First-principles data

At the DFT-HSE06 level, the (010) surface of SrTa2O6 (space group C2/m) (7.7 Å film) shows a calculated energy band gap of 5.33 eV. In experiments on bulk SrTa2O6 (phase not stated), the band gap is 4.4 eV (powder).
According to DFT-HSE06, a (010) surface slab of Al3 Cu1 Ru2 (around 12 Å thick, {110} surface in the parent cubic setting, substitutional W on the outermost Ru sites) has a calculated energy band gap of 0.00 eV.
At the DFT-HSE06 level, a (100) slab of Ag1 Au2 In1 (space group I-4m2) (slab thickness = 8.2 Å) shows a calculated energy band gap of 0.00 eV.
According to DFT-r2SCAN, Bi1 In1 Sb1 (space group P6₃/mmc) has a calculated energy band gap of 0.00 eV.
According to DFT-HSE06, Ga2 S3 Se2 (space group Cm) has a calculated energy band gap of 2.90 eV.
According to DFT-r2SCAN, a (001) slab of Co1 Fe1 Ni3 (space group Cmcm) (slab thickness = 5.2 Å) has a calculated energy band gap of 0.00 eV.
At the DFT-PBEsol level, Ga3 Ge1 Ir1 Sc1 Sn1 Y2 (space group Pm) shows a calculated energy band gap of 0.00 eV.
At the HISS+SOC level, F6 O1 Sn4 (space group P2₁2₁2₁) shows a calculated energy band gap of 4.42 eV.
According to DFT-HSE06, a (001) slab of Al1 Fe1 Ge1 (space group P4/nmm) (slab thickness = 16.4 Å) has a calculated energy band gap of 0.00 eV.
At the BLYP level, CsPtF6 (space group R-3m) shows a calculated energy band gap of 0.00 eV.
At the MVS level, La2CoSi (space group R3m) shows a calculated energy band gap of 0.00 eV.
At the TM level, ScZn2 (space group P6/mmm) shows a calculated energy band gap of 0.00 eV.
At the HSE03 level, a (100) slab of Ba1 Ga2 Mg3 (space group C2/m) (slab thickness = 7.7 Å) shows a calculated energy band gap of 0.00 eV.
At the HSEsol level, a (100) surface slab of Ca1 Cl4 Cs1 Rb1 (about 8 Å thick, with cadmium in place of the outermost calcium) shows a calculated energy band gap of 4.46 eV.
According to DFT-HSE06, a (110) slab of Ca2 Cd1 Sb2 (space group Pnma) (slab thickness = 7.7 Å) has a calculated energy band gap of 0.97 eV.
According to DFT-r2SCAN, a (100) slab of F1 H4 Na5 (space group C2/m) (slab thickness = 9.7 Å) has a calculated energy band gap of 2.34 eV.